First-principles data

1. V3Al [Cmmm]: PBEsol+DMFT highest long-lived on-site d-electron moment in the paramagnetic (PM) phase 0.344 μB, largest instantaneous d-shell magnetic moment 1.932 μB, quasiparticle mass renormalization 1.334